r2SCAN+rVV10 predicts that the band of the antisymmetric Ga-C stretch of CH3 bonded to Ga (one mode per cell) at the reacting site after the step O-SiMe3* + GaMe3 → O-GaMe2* + SiMe4 (earlier: SiMe3(NMe2) binds at O-H and loses NMe2 as HNMe2) on α-cristobalite SiO$_{2}$(101) surface with 4.9 single silanol groups per nm² (1.6 nm² surface cell) (remark: the product may have lower forms) has an average length of the stretching bonds of 1.947 Å and a Cartesian interatomic force constant along the bond of 12.8 eV/Å².